DFT results

BeS in No. 186, (11$\bar{2}$3) facet, top layer BeS, then BeS | DFT-r2SCAN | average surface energy of the two slab faces 1.03 J m-2 | azimuthally averaged mean surface stress (tensile > 0) 0.2 N/m
Ba$_{4}$Mo$_{3}$O$_{10}$ in No. 12 | r2SCAN+U | atomic volume 14.5 Å³ per atom
Ni$_{2}$HfSb in No. 194, Ni$_{\mathrm{i}}$ diffusion, path: the easiest that leads in all three directions | r2SCAN on a learned potential's paths | migration energy for three-dimensional diffusion 3.32 eV
In$_{4}$Te$_{3}$ in No. 58, (1 2 0) facet, top layer a half layer of Te, then In | r2SCAN+rVV10 | isotropic part of the surface stress tensor (positive for tension) 0.8 N/m
MgAl$_{2}$TiO$_{6}$ in No. 146, Al$_{\mathrm{Ti}}$ | r2SCAN with HSE06 band edges | E$_{ZPL}$ (electron capture, initial charge 0) 3.83 eV | Franck–Condon shift for electron capture at charge 0 1.37 eV | mean phonon energy E$_{ph}$ for capture of an electron by the 0 charge state 69 meV | S (Huang–Rhys, lower bound) for e⁻ capture at q = 0 19.9 | classical electron capture barrier ΔE$_{b}$ (initial charge 0) 1.11 eV | emission maximum assuming radiative electron capture by a center of charge 0 2.47 eV
Na2AuSb in Cmcm, interstitial H, in the growth that favours it most | r2SCAN+rVV10 with HSE06 band edges (remark: further charges may be stable) | formation energy (E$_{F}$ = E$_{g}$/2) 1.51 eV
V$_{3}$Mn$_{2}$Ru in No. 123, (0 0 1) facet, top layer a half layer of Ru, then V | DFT-r2SCAN | sphere-integrated magnetisation of the outermost ruthenium atoms 0.91 μB | sphere-integrated magnetisation of the outermost vanadium atoms 1.57 μB | sphere-integrated magnetisation of the outermost manganese atoms 2.95 μB
NaAlF$_{4}$ in No. 63, (0 0 1) facet, top layer a half layer of F, then NaAlF, from the bulk band edges | DFT-r2SCAN | EA 2.06 eV
rhombohedral perovskite LaAlO$_{3}$, F$_{\mathrm{O}}$-F$_{\mathrm{O}}$ pair | DFT-HSE06 (remark: shallow levels aren't counted) | energetically favoured charge state throughout the gap 2 e
Y5Ge4 in Cmce, Ge and Y on each other's sites, charge: 0 | DFT-r2SCAN (remark: ends as another defect, in which an exchanged atom lies far from the site that it was given) | defect formation energy E$_{form}$ of a closely spaced antisite pair 4.78 eV
Ca$_{2}$Ta$_{2}$O$_{7}$ in No. 227, Ca vacancy (V$_{\mathrm{Ca}}$) diffusion, ion charge: 2, path: the easiest | r2SCAN on a learned potential's paths | activation energy for migration 2.12 eV
CaBiCr$_{2}$O$_{8}$ in No. 119 | DFT-r2SCAN | nearest-neighbour Cr–O distance 1.67 Å | nearest-neighbour Bi–O distance 2.38 Å | nearest-neighbour Ca–O distance 2.39 Å
Tb$_{3}$CuSiSe$_{7}$ in No. 173, Mg$_{\mathrm{Tb}}$, under the most favorable growth conditions for the defect | r2SCAN with HSE06 band edges (remark: further charges may be stable) | formation energy (E$_{F}$ = E$_{g}$/2) 0.49 eV
GaAs$_{0.375}$P$_{0.625}$ in No. 186, random mixed crystal | DFT-r2SCAN | mixing energy 5.8 meV atom⁻¹ | interaction parameter Ω 0.049 eV per shared site | volumetric mass density 4.60 g/cm³ | relative volume of mixing ΔV$_{mix}$/V$_{Vegard}$ -0.1 %
Sr2SmSbO6 in P21/c, Si on Sb's site | r2SCAN with HSE06 band edges (remark: further charges may be stable) | emission FWHM at 300 K for electron capture in charge state 0 0.72 eV
Sn4Se3S in Pm, (10-1) surface, ending in Sn over Se and S and, on the other side, ending in Se over Sn | r2SCAN+rVV10 | average surface energy of the two slab faces 0.43 J m-2 | azimuthally averaged mean surface stress (tensile > 0) 0.7 N/m